First-principles data

Compound; Functional; new Y–Cl bond length in the first product [angstrom]; Mayer's bond order for the new yttrium-chlorine bond in the first-listed product; q_Hirshfeld(Y) in product 1 [e]; r_H–C (new bond in product 2) [angstrom]; Mayer's bond order for the new hydrogen-carbon bond in the second-listed product
gas-phase protolysis YCp3 + HCl → YCp2Cl + CpH; ωB97X-D3(BJ); 2.50; 0.95; 0.59; 1.11; 0.92